First-principles data

| compound | symmetry | case | theory | remark | result |
|---|---|---|---|---|---|
| dissociation step *O<sub>2</sub> → 2 *O on the (111) facet of Al<sub>3</sub>Sc terminated by both Al and Sc | - | - | r²SCAN+rVV10//rev-vdW-DF2 | the same calculation in rev-vdW-DF2 missed its lab check; it probably has a faster way to split | E<sub>TS</sub> − E<sub>IS</sub>, with the adsorbed reactant as initial state 0.02 eV; apparent activation barrier, referenced to the gas-phase reactant -3.60 eV |
| the gas-phase dissociative electron attachment e⁻ + TaCl2Br → TaCl2⁻ + Br | - | - | B2GP-PLYP-D3(BJ)//ωB97X-D3(BJ) | not checked against measurements; a ground state's spin is unsure | thermochemical threshold at 0 K 2.56 eV |
| methylated amorphous SiO<sub>2</sub> with 2.8 Si-CH<sub>3</sub>/nm² and 1.4 OH/nm² (model of SiOCH) | - | reaction O-H* + Ru(EtCp)(dmpd) → O-Ru(EtCp)* + Hdmpd (Ru(EtCp)(dmpd) = (2,4-dimethylpentadienyl)(ethylcyclopentadienyl)ruthenium) at a full inhibitor layer of acetic acid (bound by AcOH + OH* → C2H3O2* + H2O; 0.7 per nm²), 10 Pa gas pressure, 1.45 nm² cell | transition-state theory on ωB97M-V//r²SCAN+rVV10 | not checked against measurements; one patch of a glass that a learned potential made; the slab may have a lower form; the top may be a constrained point on the way into the layer; with estimated vibrations | log10 of the net rate per site in s⁻¹ at 150 °C, ignoring competing reactions -14.0; log10 of the net rate per site in s⁻¹ at 250 °C, ignoring competing reactions -11.4; log10 of the net rate per site in s⁻¹ at 350 °C, ignoring competing reactions -9.8 |
| InGaZnO<sub>4</sub> in a low-density amorphous state at 5.24 g/cm³ | - | O atom (bonded to 1 Ga and 2 Zn; 3.43 Å from the defect) at interstitial H (charge -1; as a hydroxyl; nearest metals Ga at 2.5 Å, Zn at 2.5 Å, In at 2.7 Å, Zn at 3.0 Å and In at 3.1 Å) | LAK on r²SCAN geometries | such values missed their lab check; a learned potential made the glass; it may ionize in a larger cell; metals trap two of the electrons, and in HSE06 such forms are almost never as stable as charge +1; includes a lasting rearrangement of the glass | ¹⁷O NMR quadrupolar coupling parameter C_Q 4.67 MHz |
| bare Ru(0001) | - | reaction Hf(NMe2)4 → C8H23HfN4* + H* (by C-H scission; Hf(NMe2)4 = tetrakis(dimethylamido)hafnium) at a full inhibitor layer of 1,3-dimethylimidazol-2-ylidene (bound by IMe → C5H7N2* + ½ H2; 3.8 per nm²), 1.57 nm² cell, gas at 10 Pa | transition-state theory on rev-vdW-DF2//r²SCAN+rVV10 | not checked against measurements; a higher saddle may lie on the way; a product has no bond to the surface, and might desorb; with estimated vibrations | log k<sub>b</sub> (base 10, backward reaction, s⁻¹) at 250 °C -3.8 |
| bixbyite In2O3 | Ia-3 | Zn on In's site next to a vacancy of In, charge -1, spin 1/2, on the In site with 6 O at a mean 2.18 Å and the In site with 6 O at a mean 2.19 Å, about C1 symmetry, nucleus: O with 4 In at 2.16 to 2.26 Å, 3.62 Å from the atom with the most spin | HSE06 | - | oxygen-17 hyperfine interaction tensor eigenvalue closest to zero -1.92 MHz; ¹⁷O HFC principal value A<sub>ii</sub> (second largest in magnitude) -2.17 MHz; ¹⁷O principal hyperfine coupling constant (largest in magnitude) -10.3 MHz; core correction A<sub>1c</sub> to the ¹⁷O Fermi-contact hyperfine coupling 2.05 MHz |
| the gas-phase dissociative electron attachment e⁻ + SnH3(NH2) → SnH3⁻ + NH2 | - | - | ωB97M-V//ωB97X-D3(BJ) | not checked against measurements | thermochemical threshold at 0 K 1.26 eV |
| diamond-cubic Ge | Fd-3m, no. 227 | pair made of a substitutional N dopant and a vacancy, M<sub>tot</sub> = 0 μ_B at q = -1, M<sub>tot</sub> = 1 μ_B at q = -2 | HISS | the spin is unsure | configuration coordinate displacement ΔQ for the -1/-2 transition 3.10 amu^½ Å; ΔR<sub>max</sub> between charge states -1 and -2 0.15 Å |
| amorphous In-Ga-Zn-O (In:Ga:Zn = 10:1:1) | - | O atom (bonded to 4 In at 2.10 to 2.20 Å), sample 1, generated by quenching, no defect introduced | LAK on r²SCAN geometries | such values missed their lab check; a learned potential made the glass | ¹⁷O NMR quadrupolar coupling parameter C_Q 2.44 MHz |
| GaCl<sub>3</sub>(ads) on clean Ir(111) | - | associative (non-dissociative) adsorption at 0.98 nm⁻² | r²SCAN+rVV10 | at best metastable, as a reacted form is lower in r2SCAN+rVV10 | substrate deformation energy E<sub>def</sub>,sub 0.15 eV; adsorbate distortion energy 2.05 eV; interaction energy of adsorbate and substrate frozen in their adsorbed geometries -4.73 eV; change in nonlocal dispersion energy on adsorption -0.59 eV; ΔE<sub>ZPE</sub> on adsorption 0.02 eV; maximum adsorbate vibrational wavenumber (harmonic approximation) 422 cm^-1 |
| the reaction AlH2F* → AlHF* + H* on Al-terminated γ-TiAl(110) | - | - | r²SCAN+rVV10//rev-vdW-DF2 | the same calculation in rev-vdW-DF2 missed its lab check; the slab's lower magnetic state isn't used | apparent activation barrier, referenced to the gas-phase reactant -2.12 eV |
| the gas-phase reaction SiMe3(OAc) → SiMe3 + OAc | - | - | a collision-limit estimate on ωB97M-V//PBE0-D3(BJ) | not checked against measurements | maximum possible log10 k∞ at 200 °C, k∞ in s⁻¹ -38.4; maximum possible log10 k∞ at 300 °C, k∞ in s⁻¹ -28.3; maximum possible log10 k∞ at 400 °C, k∞ in s⁻¹ -21.2 |